First-principles data

hexagonal gallium nitride, platinum atom occupying a gallium lattice site, charge state -1, 2 unpaired electrons by HSE06 (remark: its small supercell probably lowers the symmetry) => distance between Pt and its nearest N neighbour 2.09 angstrom, Pt–N stretching force constant for the nearest N atom 6.2 eV/Å², platinum–nitrogen separation for the 2nd through 4th closest neighboring nitrogen atoms 2.17 angstrom, k_stretch(Pt–N) for the 2nd–4th closest N atoms to Pt 6.1 eV/Å²